Formula	Case	Theory	Remark	Screening component of the substrate-referenced zinc 2p3/2 binding-energy shift [eV]
ZnO(0001) (wurtzite, hydroxylated, 5.6 bridging OH/nm²)	surface Zn atom (bonded to 3 O, and to O of the adsorbate; 1.4 Å below the adsorbate-free surface's top heavy atom; one of 2 alike) beside the adsorbed product of the step OH* + HCOOH → O2CH* + H2O, 0.92 nm⁻² coverage	r²SCAN ΔSCF on r²SCAN+rVV10 geometries	the slab has an unscreened polarization field; the product may have lower forms	0.18